Calculated properties

r²SCAN+rVV10 run on K3NaU2S6 in C2/m, #12 finished: site-projected magnetic moment of U = 1.94 μ_B
DFT (r2SCAN) run on V5CrGa2 in I4/mmm, #139 (remark: metallic, and in good metals electrons carry most of the heat) finished: ratio of bulk modulus to shear modulus = 1.71, longitudinal acoustic velocity = 6.43 km s⁻¹, transverse speed of sound = 3.69 km s⁻¹, Debye-averaged speed of sound = 4.09 km s⁻¹, Debye temperature θD = 514 K, lower limit of lattice thermal conductivity = 1.4 W m⁻¹ K⁻¹